Computed values

Br1 Cs6 H4 I1 (C2/m, no. 12) / r2SCAN / lattice constant a: 25.04 Å / lattice constant b: 4.803 Å / lattice constant c: 8.316 Å / density: 3.548 g/cm³ / mean distance to the nearest neighbour: 3.312 Å / β of the conventional cell: 109.3 °